Computed values

We ran r2SCAN on TiZrGeSi₃ (No. 5) and found that its V/N is 15.8 Å³/atom.